At the r²SCAN level, the P–vacancy complex (P_In–Va_In) in zinc-blende InP (charge state -1) (remark: such values missed their lab check, which had only other elements; one k-point can split like atoms by about 0.3 eV) shows an initial-state P 2p core-level shift ΔE_B with respect to the perfect crystal for the atom at 4.1 Å from the defect centre of -0.86 eV, an initial-state P 2p core-level shift ΔE_B with respect to the perfect crystal for the atom at 4.2 Å from the defect centre of 0.70 eV, an initial-state contribution to the In 3d XPS binding-energy shift from the pristine crystal, averaged over 4 atoms 5.4 Å from the defect centre of -0.49 eV and an initial-state In 3d core-level shift ΔE_B with respect to the perfect crystal for the atom at 6.1 Å from the defect centre of -0.48 eV.